HSE06 hybrid DFT predicts that WMoZn2S8 (No. 3) (remark: doubtful: it includes the strain energy of another functional's geometry) has an enthalpy of mixing ΔH_mix from the P2/c end members ZnMoS4 and ZnWS4 of 0.094 meV atom⁻¹.